Simulation summary

DFT-LDA predicts that the (11-20) facet of Al1 As1 Ga1 N1 in No. 156 (3.5 Å thick) (remark: doubtful: it includes the strain energy of another functional's geometry) has a surface energy of 0.28 J m-2.